Simulation summary

Compound  Symmetry  Functional  Remark  DOS near EF (about ±0.2 eV) [states/eV per atom]  Average vF [10⁵ m/s]
intermetallic CdGa2  I4/mmm  OFR2  doubtful  0.408  11.83